First-principles data

compound; space group; theory; remark; net moment [μB per atom]
Cu2TiBr6; P-3, #147; r2SCAN; -; 0.00
RbMnF4; Pbam, #55; r²SCAN+U; -; 0.67
Y2C12Te3; P-3, #147; r²SCAN+rVV10; -; 0.00
Eu(OH)Cl; P3m1; r²SCAN+rVV10; -; 1.75
MnFeO3; P-1, #2; r²SCAN+U+rVV10; -; 0.20
ScCo2As; Fm-3m, #225; r2SCAN; -; 0.50
LiMgNiTeO6; P1, #1; r²SCAN+U; the magnetic order is undecided; 0.10
CsAlMo2O8; P-3m1; r2SCAN; -; 0.00
HfW2Be3; P6/mmm, #191; PBE; -; 0.00
Cr4Ge2O9; C2; r²SCAN+U; -; 0.00
BeGaAlTe4; I-4, #82; r²SCAN+rVV10; -; 0.00
NaMnB2O5; P-1, #2; r²SCAN+U; -; 0.44